Computed values

formula & symmetry & system & experimental value & theory & remark & result \\
\hline
Al1 Rh1 Ru1 Ti1 & F-43m, No. 216 & (110) surface, 8.5 Å thick & - & WC & - & DOS near E_F (about ±0.2 eV) 0.516 states/eV per atom \\
In2 S3 & R-3c, No. 167 & - & In2 S3 (I41/amd): formation enthalpy = -355.8 kJ/mol, or -0.7375 eV/atom (298 K) & PET-OMAD-S (machine-learned potential) & - & formation energy -0.58 eV per atom \\
N4 V1 Zr4 & I4/m, No. 87 & (110) surface, 9.8 Å thick & - & DFT (PBEsol) & - & E_surf 2.84 J/m2 \\
TiPd3 & I4/mmm & (100) surface, 7.7 Å film & - & EAM (force field) & - & E_surf 1.56 J/m2 \\
Mg1 Te1 & R-3m, No. 166 & As(Te) center, 1 of 14 replaced & undoped Mg1 Te1 (phase not stated): band gap = 3.5 eV (approximate) & HSE06+D3(BJ) & - & calculated max. energy gap near E_F 1.927 eV; calculated energy gap between occupied and unoccupied states 0.777 eV; net spin magnetic moment per cell 1 Bohr magnetons; maximum local spin moment 0.310 Bohr magnetons \\
Be1 Cs1 F3 & P212121, No. 19 & (001) surface, 6.5 Å thick & - & DFT-LDA & doubtful: it includes the strain energy of another functional's geometry & E_surf 0.17 J/m2 \\
Hf2Ni12P7 & P-6 & Ta substituting for Hf (15-fold site), 1 in 4 & - & r2SCAN meta-GGA & - & DOS near E_F (about ±0.4 eV) 0.430 states/eV per atom \\
Ag1 Al6 Cu1 & Fm-3m, No. 225 & V(Cu)⁰ center, supercell of 32 atoms & - & DFT (PBEsol) & doubtful & DOS near E_F (about ±0.4 eV) 0.391 states/eV per atom \\
In2 Se1 & P63/mmc, No. 194 & (0001) surface, 22.5 Å thick & - & HSEsol+SOC & - & workfunction 3.51 eV \\
Nb5AlSn2 & I4/mcm & (101) surface, 4.6 Å film & - & HSE06 hybrid DFT & doubtful: it includes the strain energy of another functional's geometry & E_surf 1.86 J/m2 \\
Mn1 Pd1 Te4 & C2/m, No. 12 & (010) surface, 6.0 Å thick & - & HSE06 hybrid DFT & doubtful: it includes the strain energy of another functional's geometry & E_surf 0.40 J/m2 \\
Cr1 Cs1 Te2 & C2/m, No. 12 & - & - & r2SCAN meta-GGA & - & calculated energy band gap 0.58 eV \\
ordered PbSe0.25Te0.75 & Cmmm, No. 65 & - & - & GFN1-xTB (tight binding) & - & volume per atom 29.1 A^3/atom \\
Au1 Mg1 Zn2 & I-4m2, No. 119 & (100) surface, 10.1 Å thick & - & HSEsol+SOC & doubtful & workfunction 4.18 eV \\
ordered Si0.5Sn0.5 & Fmmm, No. 69 & Li(i)⁰ center, supercell size: 48 atoms, chemical potential limit: Si-rich & - & mBEEF & doubtful: it includes the strain energy of another functional's geometry & E_form -0.15 eV \\
Sr2IrAuC & P4/mmm & K substituting for Sr, 1 in 12 & - & r2SCAN meta-GGA & - & DOS near E_F (about ±0.4 eV) 0.301 states/eV per atom \\